DFT results

Calculations on the reactant complex of the gas-phase ligand exchange RuF5 + BH3 → RuHF4 + BH2F (quartet) with r2SCAN-D4//ωB97X-D3(BJ) (remark: not checked against measurements) yield a ΔH(298 K) relative to separated reactants of -28.6 kJ mol⁻¹. With PW6B95-D3(BJ)//ωB97X-D3(BJ), we obtain for the reactant complex of the gas-phase protolysis Nb((CH3)3CN)(N(CH3)2)3 + HCOOH → Nb((CH3)3CN)(N(CH3)2)2(HCOO) + HN(CH3)2 (spin-zero state) (remark: not checked against measurements) a ΔH(298 K) relative to separated reactants of -41.2 kJ mol⁻¹. Calculations on the product complex of the gas-phase silylation TaF5 + SiHCl3 → Ta(SiCl3)F4 + HF (singlet) with PW6B95-D3(BJ)//ωB97X-D3(BJ) (remark: not checked against measurements) yield a ΔH(298 K) relative to separated reactants of 126.9 kJ mol⁻¹. Calculations on an intermediate species in the vapor-phase ligand exchange of MoCl4 with Al(CH3)3 producing Mo(CH3)Cl3 and Al(CH3)2Cl (triplet spin state, new bonds formed and old bonds not yet broken) with ωB97M-V//ωB97X-D3(BJ) (ωB97X-V for some structures) (remark: not checked against measurements) yield a ΔH(298 K) relative to separated reactants of -85.6 kJ mol⁻¹. With PW6B95-D3(BJ)//ωB97X-D3(BJ), we obtain for the initial complex of IrF6 with Al(C2H5)3 on the gas-phase ligand-exchange pathway to Ir(C2H5)F5 + Al(C2H5)2F (quartet spin state) (remark: not checked against measurements; strong spin-orbit coupling is left out) a ΔH(298 K) relative to separated reactants of -287.3 kJ mol⁻¹. With PBE0-D3(BJ)//ωB97X-D3(BJ), we obtain for the reactant complex of the gas-phase reaction Ru(cyclo[CHCHCHCHN])(EtCp) + SiF(OSiH3)3 → Ru(EtCp)F + Si(OSiH3)3(cyclo[NCHCHCHCH]) (singlet; second reactant: a molecular model of a fluoride; surface modeled: silica) (remark: not checked against measurements) a ΔH(298 K) relative to separated reactants of -34.8 kJ mol⁻¹. Calculations on the pre-reaction complex of the gas-phase addition WOCl4 + N2H4 → W(NH2NH)(OH)Cl4 (spin-zero state) with PBE0-D3(BJ)//ωB97X-D3(BJ) (remark: not checked against measurements) yield a ΔH(298 K) relative to separated reactants of -82.0 kJ mol⁻¹. Calculations on the product adduct of MoH(O)F3 and SiF(OSiH3)3 resulting from the gas-phase reaction between MoOF4 and SiH(OSiH3)3 (singlet; second reactant: a molecular model of a hydride; surface modeled: silica) with r2SCAN-D4//ωB97X-D3(BJ) (remark: not checked against measurements) yield a ΔH(298 K) relative to separated reactants of -68.2 kJ mol⁻¹. With PW6B95-D3(BJ)//ωB97X-D3(BJ), we obtain for an intermediate of the gas-phase silylation Ir(MeCp)(cod) + SiH4 → Ir(SiH3)(cod) + MeCpH (singlet, whose only reacting bonds are the old Ir-C and the new Ir-Si; MeCpH: 1-methylcyclopentadiene, cod: 1,5-cyclooctadiene) (remark: not checked against measurements) a ΔH(298 K) relative to separated reactants of 42.8 kJ mol⁻¹. Calculations on the product complex of the gas-phase ligand exchange SnCl4 + AlH(CH3)2 → SnHCl3 + Al(CH3)2Cl (singlet) with PBE0-D3(BJ)//ωB97X-D3(BJ) (remark: not checked against measurements) yield a ΔH(298 K) relative to separated reactants of -151.6 kJ mol⁻¹. Calculations on the pre-reaction complex of the gas-phase addition MoOF4 + N2H4 → Mo(NH2NH)(OH)F4 (spin-zero state) with PW6B95-D3(BJ)//ωB97X-D3(BJ) (remark: not checked against measurements) yield a ΔH(298 K) relative to separated reactants of -64.4 kJ mol⁻¹. With ωB97M-V//ωB97X-D3(BJ), we obtain for the product complex of the gas-phase protolysis RhCp(CO)2 + CH3OH → Rh(CH3O)(CO)2 + CpH (spin-zero state) (remark: not checked against measurements) a ΔH(298 K) relative to separated reactants of 76.2 kJ mol⁻¹. With ωB97M-V//ωB97X-D3(BJ), we obtain for the entrance-channel complex of the protolysis Al(CH3)3(g) + HN(CH3)2(g) → Al(N(CH3)2)(CH3)2(g) + CH4(g) (spin-zero state) (remark: not checked against measurements) a ΔH(298 K) relative to separated reactants of -116.4 kJ mol⁻¹. Calculations on the product complex of the gas-phase reaction Al(CH3CH(CH3)O)(CH3)2 + Si(OH)(NH2)3 → Al(OSi(NH2)3)(CH3)2 + CH3CH(CH3)OH (singlet; second reactant: a molecular model of a silanol on nitride; surface modeled: silicon nitride) with PW6B95-D3(BJ)//ωB97X-D3(BJ) (remark: not checked against measurements) yield a ΔH(298 K) relative to separated reactants of -145.3 kJ mol⁻¹. Calculations on the initial complex of GaF3 with Zn(C2H5)2 on the gas-phase ligand-exchange pathway to Ga(C2H5)F2 + Zn(C2H5)F (spin-zero state) with ωB97M-V//ωB97X-D3(BJ) (remark: not checked against measurements) yield a ΔH(298 K) relative to separated reactants of -51.3 kJ mol⁻¹. Calculations on the initial complex of RhF6 with AlH3 on the gas-phase ligand-exchange pathway to RhHF5 + AlH2F (quartet spin state) with PBE0-D3(BJ)//ωB97X-D3(BJ) (remark: not checked against measurements) yield a ΔH(298 K) relative to separated reactants of -424.9 kJ mol⁻¹. With PW6B95-D3(BJ)//ωB97X-D3(BJ), we obtain for the product complex of the gas-phase silylation MoH2Cp2 + SiH4 → MoH2(SiH3)Cp + CpH (singlet) (remark: not checked against measurements) a ΔH(298 K) relative to separated reactants of 3.2 kJ mol⁻¹. Calculations on the entrance-channel complex of the protolysis TiCl4(g) + (CH3)2NNH2(g) → Ti(CH3N(CH3)NH)Cl3(g) + HCl(g) (spin-zero state) with PBE0-D3(BJ)//ωB97X-D3(BJ) (remark: not checked against measurements) yield a ΔH(298 K) relative to separated reactants of -71.3 kJ mol⁻¹. Calculations on an intermediate species in the vapor-phase ligand exchange of MoOF4 with Al(CH3)2Cl producing MoOClF3 and Al(CH3)2F (singlet, with both the reactant and the product bonds) with ωB97M-V//ωB97X-D3(BJ) (remark: not checked against measurements) yield a ΔH(298 K) relative to separated reactants of -101.1 kJ mol⁻¹. With ωB97M-V//ωB97X-D3(BJ), we obtain for the initial complex of TiF4 with Al(C2H5)3 on the gas-phase ligand-exchange pathway to Ti(C2H5)F3 + Al(C2H5)2F (spin-zero state) (remark: not checked against measurements) a ΔH(298 K) relative to separated reactants of -26.7 kJ mol⁻¹. Calculations on the reactant complex of the gas-phase ligand exchange CuCl + SiH3N(CH3)2 → Cu(N(CH3)2) + SiH3Cl (spin-zero state) with ωB97M-V//ωB97X-D3(BJ) (remark: not checked against measurements) yield a ΔH(298 K) relative to separated reactants of -150.6 kJ mol⁻¹. Calculations on the product complex of the gas-phase ligand exchange Al(N(CH3)2)3 + AlH3 → AlH(N(CH3)2)2 + AlH2(N(CH3)2) (spin-zero state) with r2SCAN-D4//ωB97X-D3(BJ) (remark: not checked against measurements) yield a ΔH(298 K) relative to separated reactants of -250.8 kJ mol⁻¹. Calculations on the pre-reaction complex of the gas-phase insertion MoCl4 + SiCl2 → Mo(SiCl3)Cl3 (triplet state) with ωB97M-V//ωB97X-D3(BJ) (remark: not checked against measurements) yield a ΔH(298 K) relative to separated reactants of -36.3 kJ mol⁻¹. Calculations on the initial complex of Rh(CH2CHCH2)(CO)2 with BH3 on the gas-phase ligand-exchange pathway to RhH(CO)2 + BH2CH2CHCH2 (spin-zero state) with r2SCAN-D4//ωB97X-D3(BJ) (remark: not checked against measurements) yield a ΔH(298 K) relative to separated reactants of -56.9 kJ mol⁻¹.